DFT results

orthorhombic OsCoRe<sub>3</sub> (Pmma), gap: HSE06, wavelength: 365, period: 100, width: 30, height: 150 | r²SCAN, with independent particles | film refractive index at 365 nm: 3.95 | optical constant k of the film at 365 nm: 3.97